Zn3S2Se in P-4m2, no. 115 by GLLB-SC → direction-averaged hole mass mh (harmonic mean) 0.435 m_e
tin aluminum gallium nitride Sn6AlGaN2 in Amm2, no. 38 by MS1 (remark: doubtful: it includes the strain energy of another functional's geometry) → formation enthalpy 0.38 eV/atom
Sr2UMnO6 in Fm-3m by DFT (PBEsol) (remark: without LO-TO splitting) → highest optical phonon frequency at Γ 569 cm-1
Bi2SO5 in P1, at 7.5 GPa by DFT (PBEsol) → direction-averaged hole mass mh (harmonic mean) 1.322 m_e
potassium magnesium tin silicide K4Mg2SnSi in Amm2, no. 38 by DFT (PBEsol) (remark: without LO-TO splitting) → highest optical phonon frequency at Γ 356 cm-1
CdBe4S2Se3 in Imm2, no. 44 by DFT-LDA → calculated minimum vertical band gap 2.134 eV
lithium tungsten sulfide Li2WS4 in I-42m, no. 121 by vdW-DF2 → formation enthalpy -1.27 eV/atom
C31H19N3 in Cc, no. 9, at p = 1.5 GPa by RS-DDH → calculated band gap 3.90 eV
Pt-Co-Ni compound PtCo3Ni in R3m, no. 160, +0.75% axial strain in the [010] direction by EAM (force field) → volume 11.9 A^3/atom
chalcopyrite-type CuPN2, [001] axis strained by -2.4%, remaining dimensions unchanged by DFT (PBEsol) → threshold energy for strong absorption (10 per micrometer) 3.124 eV, 589 nm reflectivity 22.92 %, refractive index at a wavelength of 589 nm 2.837, k (589 nm) 0.022, refractive index at a wavelength of 193 nm 2.207, k (193 nm) 0.978
Cs6RbKCu4P4 in Cm, no. 8 by hybrid DFT (HSE06) (remark: doubtful: it includes the strain energy of another functional's geometry) → formation enthalpy -0.33 eV/atom
C34H22S4 in C2/m by DD-PBE0 (remark: doubtful: the k-mesh, or the interpolation on it, may be too coarse) → calculated band gap 1.66 eV
Cd2Hg3S5 in R3m, +2.4% uniaxial strain along [1-100], other dimensions held by Stillinger-Weber (force field) → energy difference ΔE with respect to the unstrained lattice 4.804 meV/atom, uniaxial normal stress (compression negative) 2.533 GPa
Ti-Fe-In compound TiFe4In in F-43m, no. 216 by PET-OMat-S (machine-learned potential) → bulk modulus 102 GPa
copper chromium selenide Cu2CrSe4 in Aem2, no. 39 by rev-vdW-DF2 → density ρ 5.539 g cm⁻³, mean nearest-neighbor separation 2.320 Å, lattice parameter along the a axis 7.514 Å, length of lattice vector b 7.243 Å, unit-cell parameter c 10.91 Å
Pt2SiSn in Fdd2, no. 43, with the lattice vectors of Pt2GeSn by DFT (r2SCAN) → average DOS within approximately ±0.4 eV of the Fermi level 0.375 states/eV per atom
C18H10Cl2O2Se2 in P-1, no. 2, at p = 4 GPa by HSE06+D3 → volume 9.8 A^3/atom
Mg3STe2 in Imm2, no. 44 by DFT (r2SCAN) → conduction-band effective mass 0.23 m_e
carbon bisulfide in P42/mnm, no. 136 by HSE06+D3 → calculated band gap 4.07 eV
Sr2CPNIBr in Pm, on the lattice of Ba2CPNIBr by DFT (r2SCAN) (remark: doubtful) → direction-averaged hole mass mh (harmonic mean) 2.043 m_e
lead diiodide, 2D sheet, +1% equibiaxial in-plane strain by DFT (PBEsol) → ionisation energy 6.37 eV
rock-salt tantalum(IV) carbide, +0.8% axial strain in the [110] direction by MGGAC → average DOS within approximately ±0.2 eV of the Fermi level 0.294 states/eV per atom, average Fermi velocity 10.20 10⁵ m/s
C26H12F6P2S4 in P-1, no. 2 by HSE06+D3(BJ) (remark: doubtful: it includes the strain energy of another functional's geometry) → formation enthalpy -0.20 eV/atom
K2TiBr4I2 in C2/m, no. 12 by SCAN (remark: doubtful) → conduction-band effective mass 2.02 m_e
C10H4F2O2Te in Pnma, no. 62 by r2SCAN+rVV10 → formation enthalpy -0.24 eV/atom
MnNiSeS3 in Cm, no. 8 by rev-vdW-DF2 → formation enthalpy -0.48 eV/atom
InAl2P2Sb in Imm2 by PET-OMAD-S (machine-learned potential) → volume 24.5 A^3/atom
Nb2RuAg3 in P63/mmc by DFT (r2SCAN) → volume 17.2 A^3/atom
Mg3SnSe2Te2 in R3m, no. 160, (11-20) in-plane biaxial strain of +1.2% by r2SCAN+rVV10 → calculated minimum vertical band gap 1.638 eV
Nb3Co2NiSi3 in P3m1 by TM → volume 14.9 A^3/atom
Ta-Pt compound TaPt3 in Pm-3m, no. 221 by TM → average DOS within approximately ±0.2 eV of the Fermi level 1.263 states/eV per atom, average Fermi velocity 2.540 10⁵ m/s
SiGe3N4O2 in P1, no. 1, (001) in-plane biaxial strain of +3% by SevenNet-0 (machine-learned potential) → volume 14.3 A^3/atom